Computed values

Q: What does HSE06 give for a Mn atom occupying a Ga lattice site complexed with a vacancy on the N sublattice in GaN (charge -1, spin 2, about C1 symmetry, nucleus: Ga with 3 N at 1.96 to 2.00 Å, 2.82 Å from the atom with the most spin) (remark: may be spin-contaminated)?
A: The net spin within the atom's Voronoi cell is -0.054 electrons, the s-projected spin magnetization within the atom's PAW sphere is -0.019 electrons, the net p-electron spin within the atom's projector augmented-wave sphere is -0.016 electrons and the d-projected spin magnetization within the atom's PAW sphere is -0.002 electrons.

Task: estimate the HSE06-D3(BJ)//r²SCAN+rVV10 result for the etch step (*As)2(*AsH)InF → the surface without it + InF(g) (InF leaving; once the site has reacted with 1 HF) on bare (110) facet of InAs (1.57 nm² supercell) (remark: not checked against measurements; it's only for a move to another site).
Answer: ΔE_rxn before desorption of the products 1.60 eV

Q: What does r²SCAN+rVV10 give for an unsupported (101) nanosheet comprising 8 cationic layers of orthorhombic Pbcn-Hf0.5Zr0.5O2 (indexing cell: 4.9 × 5.7 × 5.2 Å, cation order: alternating Hf/Zr planes, H2O coverage: 3 per 41 Å² cell on each face) (remark: the same calculation in HSE06 missed its lab check; sensitive to the arrangement of H; the k-mesh can miss a band edge)?
A: The ionization energy from the bulk VBM averaged over both surfaces is 6.34 eV.

Q: What does r2SCAN give for an O atom (bonded to 3 Ga; 3.91 Å from the defect) at an O vacancy (charge +2; the missing O was bonded to 1 In and 2 Ga; nearest metals In at 1.8 Å, Ga at 2.2 Å, Ga at 2.5 Å, In at 3.2 Å and Ga at 3.5 Å) in amorphous oxide with a metal composition of In:Ga:Zn = 1:4:1 (remark: not checked against measurements; a learned potential made the glass; includes a lasting rearrangement of the glass; without the cell's charged background, about 0.2 eV higher per unit of positive charge; with the core hole its sign may differ)?
A: The O 1s binding energy shift without final-state effects, relative to the O average in the defect-free film is -0.12 eV and the initial-state O 1s core-level binding energy shift relative to the same atom in the defect-free structure is 0.27 eV.

Q: What does HSE06 give for an unsaturated bond on a Si atom bonded to three O atoms, close to the interface of SiO2 on Si0.75Ge0.25(001) strained to match Si (3.6 Å into the amorphous SiO2 from interface 2, total charge 0, reaction: Si• + NH3 → Si-NH2 + H) (remark: one path at one site in one model; the bonds that change differ from those named; the products have a lower arrangement; not checked against measurements)?
A: The energy of the final state with respect to the neutral dangling bond plus free NH3 is -0.05 eV.

Task: estimate the RPBE result for N diffusion along the Σ3 (112)[1-10] symmetric tilt grain boundary in bcc Ta (remark: the same calculation in r2SCAN missed its lab check).
Answer: ΔE for moving the solute from its most stable bulk Ta site to the segregation site (negative = downhill) -0.38 eV

Q: What does r2SCAN give for a Na atom occupying a Zn lattice site in MgZnO2 [Pmc21, No. 26] (ordered alloy)?
A: The distance between Na and its nearest neighbor O in the 0 charge state is 2.14 Å and the off-center displacement of Na (charge state 0) is 0.08 Å.

Task: estimate the r²SCAN+rVV10 result for one Nb atom on free-standing monolayer 1T-TiS2 with two S vacancies, one in each face and as close as they can be (where it lands) (remark: the spin state depends on the k-mesh).
Answer: Hirshfeld-partitioned spin magnetization on Nb 0.16 Bohr magnetons and total spin moment of the cell 0.02 Bohr magnetons

Task: estimate the r²SCAN+rVV10 result for P/Ir(100) (single adatom).
Answer: shortest distance to an Ir atom at the most stable adsorption site 2.37 Å, adatom height at the lowest-energy site, relative to the outermost atom of the clean surface 1.42 Å, net atomic charge from Bader analysis at the most stable site 0.08 e and adatom spin moment magnitude (Hirshfeld) at the preferred adsorption site 0.00 Bohr magnetons

Q: What does HSE06 give for a P atom occupying a Si lattice site complexed with a vanadium atom occupying a Si lattice site in 4H-SiC (4H polytype, charge +1, spin 1/2, on the quasi-cubic site of Si and the quasi-cubic site of Si, about C1 symmetry, nucleus: Si with 4 C at 1.87 to 1.89 Å, 3.1 Å from the atom with the most spin) (remark: the isotropic part lacks core polarization)?
A: The ²⁹Si HFC Axx (principal value of smallest magnitude) is -22.9 MHz, the middle principal silicon-29 HFC value by magnitude is -23.3 MHz and the largest-magnitude principal value of the ²⁹Si hyperfine tensor is -29.1 MHz.

Q: What does PBEsol on r²SCAN+rVV10 geometries give for a shorted capacitor of polar (Pca21) Hf0.5Zr0.5O2 (001) between W(110) electrodes (8 cation planes thick, ordered alloy, bcc W strained to fit the film, abrupt single-domain model, polarization counted from cubic fluorite, with V in place of all the outermost cations and 1/2 O added for each outermost cation at its top interface) (remark: not checked against measurements; sensitive to spin)?
A: The difference in electron barrier height averaged over both contacts (upward minus downward polarisation) is 0.02 eV.

Q: What does r²SCAN on HSE06 geometries give for Mg on Hf's site in HfO2 [Pca21] (charge -1, spin 1/2, about C1 symmetry, nucleus: Hf with 7 O at 2.02 to 2.26 Å, 2.26 Å from the atom with the most spin) (remark: this charge is never the stable one; the electron may be partly the host's own)?
A: The net spin within the atom's Voronoi cell is -0.012 electrons.

Q: What does HSE06 give for a W atom occupying an In lattice site complexed with a vacancy on the In sublattice in InGaZnO4 [P2/m, No. 10] (Ga and Zn ordered in rows, charge -1, spin 1/2, on the In site with 6 O at a mean 2.19 Å and the In site with 6 O at a mean 2.19 Å, about C1 symmetry, nucleus: Zn with 4 O at 1.96 to 2.03 Å, 3.58 Å from the atom with the most spin) (remark: sensitive to the k-mesh; the isotropic part lacks core polarization)?
A: The a_iso(⁶⁷Zn) is 5.04 MHz and the Zn-67 anisotropic HFCC A_dip (A∥ = A_iso + 2A_dip) is 0.30 MHz.

Q: What does r2SCAN give for C on S's site next to Mo on W's site in 2H-WS2 [P63/mmc] (2H polytype, at the measured lattice, charge 0, Cs symmetry, local vibrational mode: the highest of 5)?
A: The vibrational frequency in the harmonic approximation is 667 cm-1 and the ω_harm (¹²C → ¹³C at the defect's C) is 642 cm-1.

Q: What does ωB97M-V//ωB97X-D3(BJ) give for gaseous SbCl2(PMe3) (name: dichloro(trimethylphosphine)antimony) (remark: not checked against measurements)?
A: The AIE is 5.85 eV.

Q: What does HSE06-D3(BJ)//r²SCAN+rVV10 give for the reaction Mg(SCH3)2* + 2 H* (on O) → Mg vacancy holding 2 H + Mg(SCH3)2(g) at a top Mg atom (originally bonded to 5 O) on bare (100) facet of MgO (1.41 nm² supercell) (remark: not checked against measurements; a state may be metastable)?
A: The ΔE_des of the etch product is 4.16 eV.

Task: estimate the PBEsol ΔSCF on r²SCAN+rVV10 geometries result for a C atom (bonded to H and 2 C; one of 3 alike) of intact adsorbed pyridine on amorphous SiO2 with a surface fluorine density of 4.1 nm⁻² (surface coverage 0.69 nm⁻²) (remark: not checked against measurements; one small patch, and a learned potential made the glass; the surface is metastable, as it has a lower form).
Answer: shift in C 1s binding energy relative to C with H and 2 C neighbours in gas-phase pyridine, averaged over 3 such atoms 0.77 eV

Q: What does HSE06-D3(BJ)//r²SCAN+rVV10 give for the etch step *OH + *OH → *O + H2O(g) (H2O forming from OH and a neighbouring OH; once the site has reacted with 2 HBr) on bare bixbyite Y2O3(111) (1.94 nm² cell) (remark: not checked against measurements; a better way to the gas may need less)?
A: The desorption energy of the gas-phase product is 1.32 eV.

Task: estimate the DD-r²SCAN result for substitutional Pt complexed with substitutional Sb in Si (minimum-energy configuration at every charge state).
Answer: charge-state +1 relaxation volume, Fermi level pinned to the valence band edge 10.1 Å³, relaxation volume of the defect with charge +1, electron chemical potential at the CBM 7.4 Å³, linear strain dependence of the formation energy under in-plane biaxial tension on (001), defect charge +1, Fermi level pinned at the valence band edge -79 meV/%, dE_f/dε for uniaxial stress ∥ [110] (ε > 0 in tension, q = +1, EF = E_VBM, min. over orientations) -98 meV/% and maximum strain derivative of the defect formation energy over orientations, uniaxial tension along [110], charge state +1, Fermi level at the VBM 24 meV/%

Q: What does r²SCAN+rVV10 give for (Sr,Ta)-codoped HfO2 in the non-polar Pbcn phase, with Sr on 3.12% and Ta on 6.25% of cation sites (no applied stress, one SQS realization with cell contents Hf29Ta2SrO64)?
A: The cell volume normalised by the number of cation sites is 36.53 Å³.

Task: estimate the RPBE on rescaled r²SCAN geometries result for I trapped at a vacancy of Ta in TaC [Fm-3m, No. 225] (remark: not checked against measurements; the small cell strains the interstitial, raising its energy).
Answer: common logarithm of the vacancy content per matrix atom that puts half of the I in I–vacancy complexes at 100 °C -98.4, common logarithm of the vacancy content per matrix atom that puts half of the I in I–vacancy complexes at 400 °C -54.3 and common logarithm of the vacancy content per matrix atom that puts half of the I in I–vacancy complexes at 800 °C -33.9

Task: estimate the HSE06-D3(BJ)//r²SCAN+rVV10 result for the etch step (*Ge)Si(OH)3 + HF(g) + H2O(g) → *GeH + H2O(g) + SiF(OH)3(g) (HF breaking the last Si-Ge back bond, with H2O as the proton's relay) on Ge(111) surface with each topmost Ge atom bonded to one H atom (cell area 1.25 nm²) (remark: its k-points omit Γ, so the gap may be too wide).
Answer: theoretical HOMO–LUMO gap of the thin slab before the step, including surface states 1.82 eV, pre-reaction highest occupied energy level of the slab with respect to vacuum -4.78 eV, E_LUMO (slab, before reaction, vs. vacuum) -2.96 eV, theoretical electronic gap of the thin product slab (surface states included, no gas-phase products present) 1.82 eV, highest occupied eigenvalue of the reacted slab, referenced to the vacuum level, with no gas-phase products present -4.87 eV and bottom of the slab's unoccupied states relative to vacuum at the end of the step, with any evolved gas removed -3.05 eV

Q: What does r2SCAN give for vacancy-mediated Sb diffusion in Ti2AlC [P63/mmc, No. 194] (occupying the Al lattice site, associated with a missing Al atom) (remark: not checked against measurements)?
A: The Eb(solute–vacancy), with Eb > 0 for attraction is 0.28 eV.

Task: estimate the r²SCAN ΔSCF on r²SCAN+rVV10 geometries result for a surface Zr atom (bonded to 6 O, and to F of the adsorbate; 0.8 Å below the adsorbate-free surface's top heavy atom) beside intact adsorbed HF on ZrO2(-111) (monoclinic, clean surface) (surface coverage 0.75 nm⁻²) (remark: its lab check passed, but had no case like this; at best metastable, as a reacted form is lower; less sure for a transition metal in a compound).
Answer: zirconium 3d5/2 core-electron binding energy shift (ΔCEBE) from the same level in the substrate 0.08 eV, initial-state contribution to the substrate-referenced zirconium 3d5/2 binding-energy shift -0.04 eV and final-state term of ΔEB(Zr 3d5/2) relative to the substrate peak 0.12 eV